The reaction Hf(MeCp)2Me(OMe) → C14H19HfO* + H* (by C-H scission; Hf(MeCp)2Me(OMe) = methoxo(methyl)bis(methylcyclopentadienyl)hafnium) at a full inhibitor layer of butylphosphonic acid (bound by BuPO3H2 → PC4H10O3* + ½ H2; 5.4 per nm²) on pristine W(110) (1.48 nm² cell, gas at 10 Pa) was studied in transition-state theory on rev-vdW-DF2//r2SCAN+rVV10 (remark: not checked against measurements; from a constrained structure, not a true saddle; the inhibitors move aside, over an unknown barrier; with estimated vibrations), where its log10(k/s⁻¹) from the adsorbed state at 250 °C equals -68.2.

The reaction O-H* + Hf(MeCp)2Me(OMe) → O-Hf(MeCp)2Me* + MeOH (Hf(MeCp)2Me(OMe) = methoxo(methyl)bis(methylcyclopentadienyl)hafnium) at a full inhibitor layer of trimethoxy(propyl)silane (bound by Si(nPr)(OMe)3 + H* → SiC5H13O2* + CH4O; 2.8 per nm²) on a-SiO2 (4.1 OH/nm²) (1.45 nm² cell, gas at 10 Pa) was studied in transition-state theory on rev-vdW-DF2//r2SCAN+rVV10 (remark: not checked against measurements; from a constrained structure, not a true saddle; one patch of a glass that a learned potential made; the slab has a lower form; with estimated vibrations), where its log10(k/s⁻¹) from the adsorbed state at 250 °C equals -34.1.

Within transition-state theory on optB88-vdW//r2SCAN+rVV10, the reaction [CHO2]* + MoCl5 → Cl* + [CHO2]MoCl4 at a full inhibitor layer of HCOOH (bound by HCOOH + NH2* → CHO2* + NH3; 4.3 per nm²) on amorphous Si3N4 with 4.3 NH2 and 4.3 NH per nm² (1.16 nm² cell, gas at 10 Pa) (remark: not checked against measurements; its edge-sharing tetrahedra may be unusually reactive; one patch of a glass that a learned potential made; the slab has a lower form; with estimated vibrations) is found to have a log10(k/s⁻¹) from the adsorbed state at 400 °C of -3.5.

Within transition-state theory on rev-vdW-DF2//r2SCAN+rVV10, the reaction O-H* + Hf(NMe2)4 → O-Hf(NMe2)3* + HNMe2 (Hf(NMe2)4 = tetrakis(dimethylamido)hafnium) at a full inhibitor layer of acetic acid (bound by AcOH + OH* → C2H3O2* + H2O; 5.4 per nm²), less one molecule per cell, on a-Al2O3 (7.2 OH/nm²) (1.11 nm² cell, gas at 10 Pa) (remark: not checked against measurements; from a constrained structure, not a true saddle; one patch of a glass that a learned potential made; the reference layer relaxed to a lower form; the slab has a lower form; with estimated vibrations) is found to have a log10(k/s⁻¹) from the adsorbed state at 250 °C of -10.8.